Relaxed structures from a DFT study of MoOBr2 adsorbed on Si-terminated Mo3Si(110) precovered with 11.8 O per nm²

They can include metastable forms and reference structures, such as a clean host or a free molecule. Learned potentials proposed many of the starting structures, and made any amorphous part.

A slab (Br2Mo49O17Si24), relaxed in rev-vdW-DF2 with the first 32 atoms held:
92
Lattice="11.9807 0 0 -3.9936 11.2955 0 0 0 22.5" pbc="T T F"
Si 5.99 0 6
Si 9.984 1.412 6
Si 1.997 2.824 6
Si 5.99 4.236 6
Si -1.997 5.648 6
Si 1.997 7.06 6
Si 5.99 8.472 6
Si -1.997 9.884 6
Mo 0.499 0.706 6.865
Mo 3.494 0.706 6.865
Mo -0.499 3.53 6.865
Mo 8.486 3.53 6.865
Mo 4.493 6.354 6.865
Mo 7.488 6.354 6.865
Mo 0.499 9.178 6.865
Mo 3.494 9.178 6.865
Mo 7.987 0.706 7.729
Mo 5.99 2.118 7.729
Mo 3.994 3.53 7.729
Mo 1.997 4.942 7.729
Mo 0 6.354 7.729
Mo -1.997 7.766 7.729
Mo 7.987 9.178 7.729
Mo 5.99 10.589 7.729
Mo 1.498 2.118 8.594
Mo 10.483 2.118 8.594
Mo 6.489 4.942 8.594
Mo 9.485 4.942 8.594
Mo 2.496 7.766 8.594
Mo 5.491 7.766 8.594
Mo -1.498 10.589 8.594
Mo 1.498 10.589 8.594
Si 8.002 2.8 9.447
Si -0.023 8.414 9.405
Si 4.019 9.844 9.409
Si 0.013 0 9.47
Si 4 1.44 9.462
Si -0.017 4.24 9.484
Si 4.031 5.697 9.508
Si 7.936 7.117 9.477
Mo 6.501 0.738 10.327
Mo 9.457 0.659 10.324
Mo 1.476 6.277 10.342
Mo -1.495 6.394 10.324
Mo -2.524 9.171 10.314
Mo 5.45 3.5 10.361
Mo 2.528 3.573 10.365
Mo 6.5 9.291 10.454
Mo 7.998 4.92 11.03
Mo 1.948 9.11 11.007
Mo -0.012 10.493 10.977
Mo 0.073 2.094 11.104
Mo 2.113 0.703 11.199
Mo 10.042 3.489 11.242
Mo 6.072 6.401 11.376
Mo 3.92 7.794 11.383
Mo 7.505 2.155 12.024
Mo 4.157 10.635 11.96
Mo 4.684 1.931 12.147
Mo 3.527 4.975 12.104
Mo -0.582 7.663 12.098
Mo 8.549 7.766 12.082
Mo 0.508 4.939 12.171
Mo 7.693 10.749 12.252
Si 9.891 1.247 12.79
Si -1.72 10.067 12.903
Si 1.746 2.742 13.004
Si 6.062 8.905 13.049
O 2.9 1.571 13.138
O 5.361 5.33 13.11
O 3.253 6.776 13.148
O 4.422 8.93 13.137
Si 6.742 4.42 13.241
Si 9.204 5.396 13.229
O 6.766 7.434 13.212
Si 1.871 7.674 13.198
O -1.355 4.462 13.281
O 8.376 0.794 13.442
O 5.399 0.466 13.537
O 6.242 2.871 13.542
O 2.2 4.26 13.547
O 0.609 6.618 13.5
O -2.134 6.91 13.5
O -3.122 9.389 13.453
Si 0.926 10.229 13.475
Mo -0.574 2.659 13.863
O 6.581 10.192 13.889
O -0.617 10.011 14.132
O 1.791 8.991 14.21
O 7.968 4.948 14.267
Br 0.706 0.97 15.202
Br 9.99 2.903 15.871

A slab (Br2Mo49O17Si24), relaxed in rev-vdW-DF2 with the first 32 atoms held:
92
Lattice="11.9807 0 0 -3.9936 11.2955 0 0 0 22.5" pbc="T T F"
Si 5.99 0 6
Si 9.984 1.412 6
Si 1.997 2.824 6
Si 5.99 4.236 6
Si -1.997 5.648 6
Si 1.997 7.06 6
Si 5.99 8.472 6
Si -1.997 9.884 6
Mo 0.499 0.706 6.865
Mo 3.494 0.706 6.865
Mo -0.499 3.53 6.865
Mo 8.486 3.53 6.865
Mo 4.493 6.354 6.865
Mo 7.488 6.354 6.865
Mo 0.499 9.178 6.865
Mo 3.494 9.178 6.865
Mo 7.987 0.706 7.729
Mo 5.99 2.118 7.729
Mo 3.994 3.53 7.729
Mo 1.997 4.942 7.729
Mo 0 6.354 7.729
Mo -1.997 7.766 7.729
Mo 7.987 9.178 7.729
Mo 5.99 10.589 7.729
Mo 1.498 2.118 8.594
Mo 10.483 2.118 8.594
Mo 6.489 4.942 8.594
Mo 9.485 4.942 8.594
Mo 2.496 7.766 8.594
Mo 5.491 7.766 8.594
Mo -1.498 10.589 8.594
Mo 1.498 10.589 8.594
Si 7.983 2.812 9.421
Si -0.024 8.403 9.422
Si 4.017 9.837 9.402
Si 0.018 0.002 9.469
Si 3.995 1.457 9.451
Si -0.01 4.242 9.486
Si 4.03 5.696 9.513
Si 7.939 7.114 9.482
Mo 9.447 0.644 10.312
Mo 6.504 0.739 10.318
Mo -2.514 9.159 10.323
Mo 5.453 3.504 10.36
Mo 2.524 3.57 10.358
Mo 1.467 6.281 10.352
Mo -1.495 6.378 10.351
Mo 6.505 9.287 10.454
Mo 0.019 10.544 10.925
Mo 8.017 4.923 11.047
Mo 1.951 9.113 11.019
Mo 10.017 3.45 11.15
Mo 2.093 0.729 11.207
Mo 0.063 2.113 11.155
Mo 6.088 6.388 11.382
Mo 3.941 7.779 11.373
Mo 4.163 10.631 11.945
Mo 7.508 2.17 11.994
Mo 4.669 1.921 12.132
Mo 3.532 4.96 12.093
Mo 8.551 7.768 12.112
Mo 0.534 4.969 12.214
Mo -0.542 7.651 12.155
Mo 7.623 10.752 12.249
Si 9.849 1.271 12.796
Si -1.816 10.025 12.756
O 2.875 1.556 13.102
O 5.379 5.298 13.103
O 3.305 6.757 13.146
O 4.427 8.926 13.125
Si 6.064 8.898 13.072
Si 1.679 2.682 13.213
O 6.765 7.428 13.232
Si 1.935 7.665 13.229
Si 6.758 4.387 13.251
Si 9.264 5.353 13.254
O 8.32 0.774 13.412
Si 1.045 10.122 13.387
O 6.241 2.832 13.532
O 2.222 4.221 13.546
O 0.677 6.612 13.544
O -2.154 6.912 13.512
O -3.16 9.432 13.493
O 5.242 0.405 13.555
O -1.257 4.569 13.625
O -0.559 9.621 13.774
Mo -0.683 2.739 13.883
O 6.555 10.206 13.907
O 7.988 4.913 14.266
O 1.871 8.962 14.272
Br 1.047 1.714 15.5
Br 9.757 2.348 15.786

A slab (Br2Mo49O17Si24), relaxed in rev-vdW-DF2 with the first 32 atoms held:
92
Lattice="11.9807 0 0 -3.9936 11.2955 0 0 0 22.5" pbc="T T F"
Si 5.99 0 6
Si 9.984 1.412 6
Si 1.997 2.824 6
Si 5.99 4.236 6
Si -1.997 5.648 6
Si 1.997 7.06 6
Si 5.99 8.472 6
Si -1.997 9.884 6
Mo 0.499 0.706 6.865
Mo 3.494 0.706 6.865
Mo -0.499 3.53 6.865
Mo 8.486 3.53 6.865
Mo 4.493 6.354 6.865
Mo 7.488 6.354 6.865
Mo 0.499 9.178 6.865
Mo 3.494 9.178 6.865
Mo 7.987 0.706 7.729
Mo 5.99 2.118 7.729
Mo 3.994 3.53 7.729
Mo 1.997 4.942 7.729
Mo 0 6.354 7.729
Mo -1.997 7.766 7.729
Mo 7.987 9.178 7.729
Mo 5.99 10.589 7.729
Mo 1.498 2.118 8.594
Mo 10.483 2.118 8.594
Mo 6.489 4.942 8.594
Mo 9.485 4.942 8.594
Mo 2.496 7.766 8.594
Mo 5.491 7.766 8.594
Mo -1.498 10.589 8.594
Mo 1.498 10.589 8.594
Si 7.976 2.803 9.441
Si 4.037 9.835 9.421
Si 3.975 1.418 9.461
Si -0.003 4.248 9.474
Si 4.013 5.673 9.495
Si 7.934 7.099 9.477
Si -0.048 8.425 9.461
Si -3.979 11.286 9.455
Mo 6.523 0.743 10.315
Mo 9.44 0.654 10.265
Mo 5.462 3.491 10.335
Mo 1.44 6.291 10.348
Mo -2.513 9.166 10.331
Mo 2.516 3.564 10.379
Mo -1.53 6.368 10.355
Mo 6.515 9.265 10.426
Mo 7.975 4.887 11.05
Mo 1.968 9.118 10.992
Mo 0.034 2.102 11.115
Mo 9.975 3.486 11.101
Mo 0.077 10.569 11.102
Mo 2.037 0.699 11.246
Mo 3.954 7.729 11.333
Mo 6.042 6.351 11.383
Mo 4.266 10.592 11.954
Mo 4.548 1.99 12.067
Mo 3.484 4.981 12.122
Mo 8.515 7.713 12.085
Mo 7.406 1.964 12.19
Mo 0.472 5.027 12.249
Mo -0.573 7.692 12.181
Mo 7.548 10.756 12.227
Si 9.866 1.367 12.633
Si -1.927 9.944 12.82
O 4.663 0.054 13.029
Si 1.741 2.845 12.99
O 2.802 1.595 13.118
O 5.324 5.291 13.12
O 3.223 6.788 13.112
O 4.437 8.822 13.083
Si 6.069 8.85 13.06
Si 6.671 4.321 13.221
O 6.75 7.376 13.222
Si 9.238 5.251 13.284
Si 1.889 7.76 13.251
Si 1.961 10.364 13.27
O 7.197 0.136 13.545
O 6.032 2.793 13.535
O -2.265 6.838 13.498
O 8.649 9.376 13.471
O 2.222 4.321 13.614
O 0.649 6.689 13.572
O -0.747 9.163 13.606
Mo -0.569 2.71 13.728
O -1.276 4.53 13.746
O 6.419 10.223 13.87
O 7.912 4.813 14.243
O 1.947 9.056 14.308
Br 9.18 1.868 15.02
Br 0.62 1.248 15.353

A slab (Br2Mo49O17Si24), relaxed in rev-vdW-DF2 with the first 32 atoms held:
92
Lattice="11.9807 0 0 -3.9936 11.2955 0 0 0 22.5" pbc="T T F"
Si 5.99 0 6
Si 9.984 1.412 6
Si 1.997 2.824 6
Si 5.99 4.236 6
Si -1.997 5.648 6
Si 1.997 7.06 6
Si 5.99 8.472 6
Si -1.997 9.884 6
Mo 0.499 0.706 6.865
Mo 3.494 0.706 6.865
Mo -0.499 3.53 6.865
Mo 8.486 3.53 6.865
Mo 4.493 6.354 6.865
Mo 7.488 6.354 6.865
Mo 0.499 9.178 6.865
Mo 3.494 9.178 6.865
Mo 7.987 0.706 7.729
Mo 5.99 2.118 7.729
Mo 3.994 3.53 7.729
Mo 1.997 4.942 7.729
Mo 0 6.354 7.729
Mo -1.997 7.766 7.729
Mo 7.987 9.178 7.729
Mo 5.99 10.589 7.729
Mo 1.498 2.118 8.594
Mo 10.483 2.118 8.594
Mo 6.489 4.942 8.594
Mo 9.485 4.942 8.594
Mo 2.496 7.766 8.594
Mo 5.491 7.766 8.594
Mo -1.498 10.589 8.594
Mo 1.498 10.589 8.594
Si 0.043 4.189 9.422
Si -0.017 8.446 9.436
Si 0.023 0.019 9.499
Si 3.944 1.452 9.472
Si 7.941 2.774 9.464
Si 4.002 5.64 9.452
Si 7.966 7.068 9.459
Si 3.999 9.895 9.466
Mo 9.442 0.648 10.348
Mo 5.473 3.524 10.322
Mo 1.449 6.3 10.275
Mo -1.459 6.382 10.324
Mo -2.52 9.132 10.34
Mo 6.455 0.722 10.356
Mo 2.526 3.617 10.414
Mo 6.516 9.22 10.409
Mo 9.959 3.47 10.989
Mo -0.01 10.533 11.047
Mo 8.058 4.919 11.101
Mo 4.046 7.758 11.085
Mo 1.982 9.119 11.075
Mo 6.026 6.365 11.242
Mo -0.04 2.075 11.339
Mo 2.046 0.703 11.367
Mo 0.278 4.929 11.969
Mo 4.52 2.076 12.076
Mo 8.563 7.6 12.056
Mo 4.301 10.618 12.134
Mo 7.411 2.043 12.183
Mo 3.584 5.112 12.195
Mo -0.565 7.602 12.206
Mo 7.522 10.596 12.178
Si 1.961 7.032 12.615
Si 6.068 4.279 12.816
Si 2.075 3.213 13.031
O 8.651 5.686 13.046
O 6.763 7.237 13.046
O 11.204 1.121 13.111
O 0.441 3.152 13.086
Si 5.885 8.66 13.078
O -2.617 10.959 13.113
O 2.764 1.747 13.213
Si -1.302 9.958 13.23
Si 9.855 2.067 13.251
Si 9.943 4.695 13.27
Si 1.208 10.937 13.272
O 8.632 0.98 13.547
O 5.7 1.217 13.509
O 4.644 3.756 13.47
O -1.945 8.435 13.544
O 7.233 3.502 13.628
O -0.789 5.764 13.552
O 2.696 10.225 13.65
Mo 3.522 8.445 13.712
O 2.381 4.618 13.816
O 6.859 9.77 13.842
O 9.924 3.376 14.295
O -0.078 10.468 14.264
Br 1.216 7.539 14.894
Br 4.698 7.166 15.459

A slab (Br2Mo49O17Si24), relaxed in rev-vdW-DF2 with the first 32 atoms held:
92
Lattice="11.9807 0 0 -3.9936 11.2955 0 0 0 22.5" pbc="T T F"
Si 5.99 0 6
Si 9.984 1.412 6
Si 1.997 2.824 6
Si 5.99 4.236 6
Si -1.997 5.648 6
Si 1.997 7.06 6
Si 5.99 8.472 6
Si -1.997 9.884 6
Mo 0.499 0.706 6.865
Mo 3.494 0.706 6.865
Mo -0.499 3.53 6.865
Mo 8.486 3.53 6.865
Mo 4.493 6.354 6.865
Mo 7.488 6.354 6.865
Mo 0.499 9.178 6.865
Mo 3.494 9.178 6.865
Mo 7.987 0.706 7.729
Mo 5.99 2.118 7.729
Mo 3.994 3.53 7.729
Mo 1.997 4.942 7.729
Mo 0 6.354 7.729
Mo -1.997 7.766 7.729
Mo 7.987 9.178 7.729
Mo 5.99 10.589 7.729
Mo 1.498 2.118 8.594
Mo 10.483 2.118 8.594
Mo 6.489 4.942 8.594
Mo 9.485 4.942 8.594
Mo 2.496 7.766 8.594
Mo 5.491 7.766 8.594
Mo -1.498 10.589 8.594
Mo 1.498 10.589 8.594
Si 7.99 2.791 9.438
Si 4.025 9.86 9.439
Si 3.965 1.411 9.459
Si 0.01 4.242 9.485
Si 4.006 5.659 9.466
Si 7.964 7.088 9.455
Si -0.068 8.447 9.486
Si -3.955 11.289 9.48
Mo 9.465 0.63 10.256
Mo 6.527 0.74 10.297
Mo 5.479 3.474 10.317
Mo 1.419 6.315 10.343
Mo 2.527 3.589 10.367
Mo -1.512 6.372 10.37
Mo -2.522 9.176 10.425
Mo 6.529 9.239 10.357
Mo 7.998 4.851 11.043
Mo 1.973 9.159 10.993
Mo 10.002 3.492 11.113
Mo 0.028 10.602 11.13
Mo 0.041 2.132 11.158
Mo 3.965 7.737 11.181
Mo 2.047 0.821 11.345
Mo 6.029 6.243 11.298
Mo 4.588 2.016 12.039
Mo 4.413 10.608 12.031
Mo 3.498 5.081 12.065
Mo 8.445 7.594 12.073
Mo 7.441 1.924 12.157
Mo -0.543 7.711 12.197
Mo 0.567 5.082 12.256
Mo 7.38 10.583 12.328
Si 9.904 1.377 12.63
Si 5.79 8.525 12.717
O 4.615 0.066 13.042
Si -2.145 9.726 13.028
O 2.858 1.814 13.099
O 5.306 5.21 13.082
O 3.393 6.973 13.139
O -2.735 11.287 13.091
Si 6.67 4.275 13.203
O 6.68 7.225 13.157
Si 1.984 7.841 13.227
Si 1.98 10.439 13.232
Si 9.223 5.213 13.289
Si 1.665 2.892 13.403
O 7.203 0.218 13.534
O 6.055 2.751 13.516
O -2.291 6.792 13.501
O 8.367 9.116 13.549
O 2.25 4.428 13.599
O 0.758 6.748 13.564
O 5.811 9.896 13.642
O -0.852 9.101 13.724
O -1.292 4.539 13.827
Mo -0.697 2.743 13.919
O 7.906 4.739 14.24
O 2.026 9.14 14.285
Br 9.773 1.739 15.661
Br 1.138 2.244 15.717

A slab (Mo48O16Si24), relaxed in rev-vdW-DF2 with the first 32 atoms held:
88
Lattice="11.9807 0 0 -3.9936 11.2955 0 0 0 22.5" pbc="T T F"
Si 5.99 0 6
Si 9.984 1.412 6
Si 1.997 2.824 6
Si 5.99 4.236 6
Si -1.997 5.648 6
Si 1.997 7.06 6
Si 5.99 8.472 6
Si -1.997 9.884 6
Mo 0.499 0.706 6.865
Mo 3.494 0.706 6.865
Mo -0.499 3.53 6.865
Mo 8.486 3.53 6.865
Mo 4.493 6.354 6.865
Mo 7.488 6.354 6.865
Mo 0.499 9.178 6.865
Mo 3.494 9.178 6.865
Mo 7.987 0.706 7.729
Mo 5.99 2.118 7.729
Mo 3.994 3.53 7.729
Mo 1.997 4.942 7.729
Mo 0 6.354 7.729
Mo -1.997 7.766 7.729
Mo 7.987 9.178 7.729
Mo 5.99 10.589 7.729
Mo 1.498 2.118 8.594
Mo 10.483 2.118 8.594
Mo 6.489 4.942 8.594
Mo 9.485 4.942 8.594
Mo 2.496 7.766 8.594
Mo 5.491 7.766 8.594
Mo -1.498 10.589 8.594
Mo 1.498 10.589 8.594
Si 8.012 2.771 9.446
Si 4.038 9.867 9.436
Si 3.967 1.409 9.466
Si -0.01 4.246 9.472
Si 4.019 5.663 9.468
Si 7.957 7.099 9.457
Si -0.064 8.463 9.488
Si -3.964 11.29 9.495
Mo 6.544 0.744 10.318
Mo 9.486 0.651 10.285
Mo 5.471 3.458 10.333
Mo 2.53 3.605 10.341
Mo 1.414 6.325 10.331
Mo -1.519 6.388 10.344
Mo -2.527 9.166 10.43
Mo 6.531 9.233 10.376
Mo 7.939 4.86 10.984
Mo 1.994 9.165 10.999
Mo 0.035 2.169 11.14
Mo 9.988 3.578 11.198
Mo 3.967 7.74 11.193
Mo 0.046 10.601 11.15
Mo 2.037 0.733 11.313
Mo 5.987 6.227 11.313
Mo 4.425 10.598 12.039
Mo 4.569 1.998 12.077
Mo 3.477 5.06 12.11
Mo 8.483 7.535 12.096
Mo 7.496 1.918 12.174
Mo 0.529 5.138 12.189
Mo -0.547 7.699 12.194
Mo 7.379 10.607 12.363
Si 10.065 1.499 12.683
Si 5.837 8.52 12.715
Si 1.815 2.96 12.772
Si -2.156 9.69 13.044
O 4.656 0.053 13.062
O 5.287 5.2 13.126
O 3.381 6.955 13.142
O -2.749 11.253 13.09
O 2.848 1.757 13.187
Si 6.648 4.258 13.191
Si 9.226 5.116 13.16
O 6.694 7.197 13.162
Si 1.98 7.838 13.227
Si 2.025 10.438 13.252
O 6.065 2.729 13.522
O -2.175 6.638 13.514
O 7.26 0.214 13.555
O 2.052 4.371 13.609
O 0.749 6.746 13.556
O 8.368 9.072 13.566
O 5.807 9.896 13.643
O -0.854 9.082 13.735
O 7.927 4.693 14.186
O 2.047 9.13 14.294
